rev-vdW-DF2 run on In2S2Se [R-3m] finished: compression modulus = 39 GPa
PBEsol+DMFT run on Rb2CoF4 [I4/mmm], +2% strain along [110], no Poisson relaxation finished: largest persistent d-electron local moment in the paramagnet = 2.933 μ_B, largest instantaneous d-shell magnetic moment = 2.945 μ_B
optB88-vdW run on ReRu3 [P63/mmc] (remark: doubtful: it includes the strain energy of another functional's geometry) finished: ΔHf = -0.06 eV per atom
DFT (LDA) run on fluorine [R-3m], at a pressure of 4 GPa finished: effective mass of electrons = 1.32 mₑ
DFT-PBEsol run on Cr6N [P-31m] finished: ΔHf = -0.06 eV per atom
DFT-PBEsol run on V4Si2CN [P-3m1] finished: theoretical band gap = 0.00 eV
DFT-PBEsol run on Ti6Al2O [P-3m1], at a pressure of 3 GPa finished: cell volume per atom = 14.4 Å3/atom
HLE17 run on CdZn5S5Se [P3m1] finished: effective mass of electrons = 0.24 mₑ
DFT-HSE06 run on GaAl6Sb4As3 [R3m], biaxially strained by +1.5% in the (0001) plane finished: cell volume per atom = 27.0 Å3/atom
DFT-PBEsol run on Mg2Cd2ZnO5 [Cm] finished: avg. NN distance at the O site (4 neighbors) = 2.066 Å
DFT-PBEsol run on LiAs3O8 [C2/m], biaxially strained by -1.5% in the (001) plane finished: total energy per atom referenced to zero strain = 4.214 meV per atom, average in-plane stress (tensile positive) = -3.475 GPa
B1WC run on SrO3 [P-42_1m] finished: cell volume per atom = 12.1 Å3/atom
DFT-PBEsol run on HgZnSSe [R3m], +3% biaxial strain in the (0001) plane finished: lowest zone-centre optic mode frequency (negative when imaginary) = 34.38 1/cm
PBE0 run on aluminium monoxide [Imm2], -3% biaxial strain in (010), no Poisson relaxation finished: theoretical Eg (direct) = 3.839 eV
PBEsol+D3(BJ) run on Pb2Mg6Se4Te3S [Fmm2], biaxially strained by -1% in the (001) plane finished: theoretical Eg (direct) = 1.484 eV
r2SCAN+D3(BJ) run on SeOF2 [Pca21] finished: hole effective mass (harmonic mean over directions) = 1.614 mₑ
BEEF-vdW run on Fe2S3N [Cc] finished: DOS near EF (about ±0.4 eV) = 0.322 states/eV per atom, spin polarization near the Fermi level = -26.15 %, largest local magnetic moment (spin contribution) = 0.408 μ_B
r2SCAN+D3(BJ) run on Sb8SeS5 [C2/m] finished: avg. NN distance at the Sb site (6 neighbors) = 2.999 Å
vdW-DF-cx run on Y4CGa2 [I4/mmm] finished: ΔHf = -0.52 eV per atom
PET-OMat-S (machine-learned potential) run on Pt5CoAl4 [P4/mmm] finished: compression modulus = 187 GPa
DFT-r2SCAN run on Cd3GeO [Pm-3m], on the lattice of Ca3GeO finished: ⟨dNN⟩ = 2.547 Å, avg. NN distance at the Cd site (2 neighbors) = 2.352 Å
DFT-HSE06 run on InSiP [R3m] finished: theoretical Eg (direct) = 1.548 eV, hole effective mass (harmonic mean over directions) = 0.245 mₑ
DD-r2SCANH run on C4H9NO2Se [P-1], +1% strain along [010], no Poisson relaxation finished: theoretical Eg (direct) = 6.966 eV
DFT-PBEsol run on RhNiCu2Al4 [Imm2] finished: cell volume per atom = 12.7 Å3/atom
DFT-PBEsol run on RbCuWO4 [I-4], biaxially strained by -1.5% in the (001) plane finished: theoretical band gap = 1.64 eV
DFT-r2SCAN run on Zr5N4 [I4/m] finished: cell volume per atom = 13.5 Å3/atom
DFT-PBEsol run on ordered LuIn0.5Ga0.5 [P4/mmm] finished: ΔHf = -0.50 eV per atom
r2SCAN+D3(BJ) run on C5H5Cl3GaN [P2_1/c] finished: Hill shear modulus = 4.45 GPa, modulus of elasticity (Hill average) = 11.63 GPa, Poisson's ratio (Voigt–Reuss–Hill average) = 0.306
DFT-HSE06 run on Ta4CoRh [F-43m] (remark: not the ground state; doubtful) finished: DOS near EF (about ±0.2 eV) = 0.371 states/eV per atom, Hill shear modulus = 72.76 GPa, modulus of elasticity (Hill average) = 192.4 GPa, elastic constant C11 = 241.2 GPa, elastic constant C12 = 149.5 GPa, elastic constant C44 = 99.16 GPa
WC run on BaSn3O4 [P-62c] finished: ΔHf = -1.78 eV per atom
optPBE-vdW run on CdHg2ZnTe4 [R3m], at the lattice parameters of PbHg2ZnTe4 finished: DOS near EF (about ±0.2 eV) = 0.556 states/eV per atom
PET-OMAD-S+D3(BJ) (machine-learned potential) run on Cs5AuCl4 [C2/m] finished: ΔHf = -1.70 eV per atom